{"compound": "MnFeCrO4", "space_group": "Imma", "method": "r2SCAN+U", "shear modulus [GPa]": 64, "Young's modulus [GPa]": 171}
{"compound": "MgSi2O5", "space_group": "Pbcn", "method": "PBE0", "magnetic moment [μB/atom]": 0.00}
{"compound": "orthorhombic ordered Hf1.5Zr2.5N", "space_group": "Ibam, #72", "system": "neutral N vacancy defect (VN)", "method": "r2SCAN meta-GGA", "change of the net moment by a vacancy [μB]": 0.00}
{"compound": "rhombohedral intermetallic Hf2MnAl3", "space_group": "R-3m, #166", "method": "r2SCAN, from the Fermi surface", "mean plasma frequency [eV]": 2.24}
{"compound": "ZnAlSe2", "space_group": "P-3m1", "method": "r2SCAN+rVV10", "bulk modulus [GPa]": 37}
{"compound": "Zr13N15", "space_group": "C2/m", "method": "a learned potential, on a structure that the potential relaxed and DFT didn't", "volume by a learned potential, on a structure that it relaxed and DFT didn't [Å³ per atom]": 12.78, "formation energy by a learned potential, on a structure that it relaxed and DFT didn't [eV per atom]": -1.706, "energy above rivals by a learned potential, on a structure that it relaxed and DFT didn't [meV per atom]": 98}
{"compound": "zinc-blende Ge0.5Si0.5", "method": "r2SCAN meta-GGA", "bulk modulus [GPa]": 84}
{"compound": "orthorhombic intermetallic Ca3Ag2Ga9", "space_group": "Immm, #71", "method": "r2SCAN meta-GGA", "volume [Å³/atom]": 19.2}